Calculated properties

PBEsol ΔSCF on r²SCAN+rVV10 geometries predicts that a C atom (in C2H6N; bonded to 3 H and N; C-N 1.45 Å) of reacted SiMe2(NMe2)2 (split into C4H12NSi (on Hf and O) and C2H6N (on Hf)) on HfO2(-111) (monoclinic, clean surface) (at a coverage of 0.76/nm²) (remark: its lab check passed, but had no case like this; other products may be lower) has a core-level C 1s binding energy (from the vacuum level of the adsorbate-free surface, calibrated to one measured line) of 290.40 eV.
r2SCAN predicts that an O atom (bonded to 2 Ga and 1 Zn; 1.83 Å from the defect) at interstitial H (charge -1; as a hydroxyl; nearest metals Ga at 2.4 Å, Zn at 2.5 Å, Zn at 2.5 Å, Zn at 2.9 Å and Ga at 3.1 Å) in amorphous InGaZnO4 with a low mass density of 5.53 g cm⁻³ (remark: not checked against measurements; a learned potential made the glass; it may ionize in a larger cell; metals trap two of the electrons, and in HSE06 such forms are almost never as stable as charge +1; includes a lasting rearrangement of the glass; without the cell's charged background, about 0.2 eV higher per unit of positive charge; with the core hole its sign may differ) has an initial-state O 1s binding-energy shift (relative to its element's mean in the defect-free film) of -0.16 eV and an initial-state O 1s binding-energy shift (relative to the same atom without the defect) of 0.05 eV.
rev-vdW-DF2 predicts that Ru(dmbd)(CO)3 adsorbed on Ru(0001) precovered with 10.1 H per nm² (1.59 nm² cell, dmbd: 2,3-dimethylbutadiene) (remark: the search may have missed a lower arrangement of the layer) has a shortest bond from adsorbate Ru to surface Ru of 2.59 Å, a shortest bond from adsorbate C to surface Ru of 2.04 Å, a longest Ru-C bond length within the adsorbate of 2.32 Å, a longest C-C bond length within the adsorbate of 1.51 Å, a Ru-O bond length within the adsorbate of 2.28 Å and a longest C-O bond length within the adsorbate of 1.24 Å.
RPBE on rescaled r²SCAN geometries gives F trapped at a vacancy of Co in CoAl (space group Pm-3m) (F next to 1 Co and 4 Al) (remark: not checked against measurements; run without spin, though r2SCAN would give the crystal moments) a binding energy of interstitial F to the vacancy (positive if they attract, without zero-point energy) of 2.56 eV and a binding energy of interstitial F to the vacancy (positive if they attract, with zero-point energy from r2SCAN) of 2.60 eV.
r²SCAN on r²SCAN+rVV10 geometries predicts that a surface Ti atom (bonded to 5 O, and to N of the adsorbate; 1.4 Å below the adsorbate-free surface's top heavy atom) beside reacted Hf(NMe2)4 (turned into C8H25HfN4 (with H from the slab, on O and Ti)) on anatase TiO2(001) hydroxylated to 4.7 terminal OH groups/nm² (at a coverage of 0.78/nm²) (remark: the real surface's full reconstruction is left out; other products may be lower) has a Bader charge of Ti (ground state) of 2.29 e.
r²SCAN+rVV10//rev-vdW-DF2 predicts that the reaction Ti(N(CH3)2)2NCl* → Ti(N(CH3)2)2Cl* + N* on N/Ti-terminated TiN(100) (remark: the same calculation in rev-vdW-DF2 missed its lab check) has an activation barrier from the adsorbed reactant of 3.21 eV.
ωB97M-V//ωB97X-D3(BJ) gives gaseous HfCpF2 (name: (cyclopentadienyl)difluorohafnium) a change in the cation's energy on relaxing from the neutral's geometry of -0.12 eV and a change in the anion's energy on relaxing from the neutral's geometry of -0.03 eV.
HSE06 gives Ir at an interstitial site (Ir_i) in gallium nitride (net spin moment: 0 μB for charge +3, 1 μB for charge +2, metastable defect configuration for charge +2) (remark: one charge is never the lowest (negative U)) a transition level above valence band (+3/+2) of 1.69 eV and a transition level below conduction band (+3/+2) of 1.53 eV.
ωB97M-V without VV10//ωB97X-D3(BJ) gives gaseous SrMe (name: methylstrontium) a dipole moment of 2.88 D.
HSE06 ΔSCF predicts that an O atom (bonded to 3 Al at 1.75 to 2.02 Å; 2.8 Å from the defect's centre; 3.1 Å into the amorphous Al2O3 from the interface) at an O vacancy (charge 0; 2.0 Å into the amorphous Al2O3 from the interface) in a stack of a-Al2O3 on a-InGaZnO4 (remark: atoms' shifts narrowly missed their lab check; one small model of the interface; includes a wider rearrangement of the stack; the band offset between the layers probably has the wrong sign; not converged with the cell's size) has a core-level O 1s binding-energy shift (relative to the mean line inside the amorphous InGaZnO4 without the defect) of 0.51 eV.
PBEsol ΔSCF on r²SCAN geometries gives a pair made of O at an interstitial site and a C dopant on a Si site (O_i–C_Si) in beta-silicon nitride (charge -2, atom: C with 1 O at 1.23 Å and 2 N at 1.43 to 1.44 Å, part of the defect) (remark: such values missed their lab check) a core-level C 1s binding-energy shift (relative to C on Si's site at charge 0) of -1.97 eV.
HSE06 ΔSCF on r²SCAN geometries gives the O atom (of those within 4 Å) whose 1s level changes most at an O vacancy holding one H (charge +1) in amorphous In-Ga-Zn oxide (In:Ga:Zn = 4:2:3) (remark: not checked against measurements; a learned potential made the glass; some sites include a lasting rearrangement of the glass) a scatter (1σ) of the core-level O 1s binding-energy shift (over 18 sites) of 0.36 eV.